With PBEsol, we obtain for Cs4BeP2 (space group No. 166) an elastic Debye temperature of 138.3 K.
Calculations on the (001) surface of InP (space group P42/mnm) (14.6 Å film) with PET-MAD-S 1.6 (machine-learned potential) yield a surface energy of 0.7 J/m2. Experiment gives InP (F-43m) a surface energy of 0.86 J/m² ((110) face, fracture surface energy).
Calculations on an As atom occupying a Sb lattice site (As_{Sb}) (4-fold site) in La2Ni4GeSb3 (space group No. 115) (substituted fraction x = 1/12) with LDA yield a density of states within about 0.4 eV of the Fermi level of 0.544 states/eV per atom.
With HSE06, we obtain for the (110) face of ScZrN2 (space group No. 123) (9.0-Å-thick slab) (remark: doubtful: it includes the strain energy of another functional's geometry) a surface energy of 1.5 J/m2.